| compound | symmetry | case | functional | remark | net spin moment of the cell [μB] |
|---|---|---|---|---|---|
| MnNiZn6 | P4/mmm | Co-for-Ni substitution, 1/4 substitution | DFT-PBEsol | doubtful | 11.56 |